Calculated properties

Rh2SbTe [P-6m2, no. 187] by r²SCAN+rVV10 => volume 19.3 Å³/atom
NaBa2Sc2Os6Si6 [I4/mmm] by r²SCAN => calculated band gap 0.00 eV
AgCuGaBS4(110) slab [I-4, no. 82] by r²SCAN+rVV10 => surface energy 0.59 J/m2
Ca4ZnO5 [R-3m] by r²SCAN => shear modulus 56 GPa, Young's modulus 146 GPa
Lu7Zr8N16 [R-3m, no. 166] by r²SCAN => volume 12.7 Å³/atom
MnP-type molybdenum monoarsenide by r²SCAN => volume 16.3 Å³/atom
LaVO4 (lanthanum orthovanadate) [I41/a, no. 88], (001)-oriented surface by r²SCAN+rVV10 => ionization energy 7.07 eV
BeAl4As4Te [Imm2], slab: large by RPBE => adsorption energy of N by RPBE 0.82 eV
BiFeO3 (BFO) [Pcca, no. 54] by HSE => largest atomic moment 3.78 μB, magnetisation 0.00 T, lead of parallel spins over the best other order -173 meV per magnetic atom; vs experimental value: BiFeO3 (R3c): ordered moment = 3.8 μB (for Fe, approximate); BiFeO3 (rhombohedral perovskite): saturation magnetisation = 0.00616 T (weak ferromagnetism of antiferromagnet, polycrystalline film on glass)
YbB4 (ytterbium tetraboride) [P4/mbm, no. 127] by r²SCAN => bulk modulus 164 GPa
Te4S5(100) slab [C2, no. 5] by r²SCAN+rVV10 => ionization energy 5.20 eV
BaSi2B2O8 [Pnma, no. 62] by r²SCAN => bulk modulus 76 GPa
Sr2Pt(211) slab [Fm-3m, no. 225] by r²SCAN+rVV10 => surface energy 0.73 J/m2
ordered Ta5Te2.5Se6.5 [Cm, no. 8] by r²SCAN+rVV10 => density 9.32 g/cm³, energy above competing phases 23 meV/atom, cohesive energy 5.44 eV/atom, states at Fermi level 0.41 per eV per atom
La6(NH2)2As5(100) slab [P21/c, no. 14] by r²SCAN+D4 => work function 1.43 eV
La2O3 [C2/m] by r²SCAN => density 5.45 g/cm³, energy above competing phases 105 meV/atom, cohesive energy 6.85 eV/atom; vs experimental value: La2O3 (P-3m1): density = 6.51 g/cm³ (approximate), cohesive energy = 7.04 eV per atom
Cs2SiP2 [Ibam, no. 72] by the study of doping limits (r²SCAN, against HSE06's band edges) => n-type doping limit below the conduction-band bottom 0.00 eV
Nd2Ir2O7 (neodymium iridate) [Imm2, no. 44] by r²SCAN => density 9.32 g/cm³, energy above competing phases 38 meV/atom, states at Fermi level 0.34 per eV per atom
Rb2Cd2BrCl5 [Pmc21], (001) surface by r²SCAN+rVV10 => surface energy 0.32 J/m2
KBaYH6 [F-43m, no. 216] by HSE => calculated band gap 3.25 eV
CsCuMoTe4 [I-4, no. 82] by r²SCAN+rVV10 => calculated band gap 0.61 eV
Tl4Sr3O5 [P21/m, no. 11] by an optimally tuned hybrid (PBE-based, with a spin-orbit correction) => calculated excess of the least direct gap over the band gap, by the optimally tuned hybrid 0.10 eV
Zr6CN3 [R3] by r²SCAN => net magnetic moment 0.00 μB/atom
BaIn3AlTe7 [Pc, no. 7] by r²SCAN+rVV10 => formation energy -0.72 eV/atom